Simulation summary

Within RPBE, Cl(ads) on bare Co(0001), atomic adsorption (1.19/nm² coverage) is found to have a minimum Cl-Co distance between adsorbate Cl and surface Co of 2.38 Å.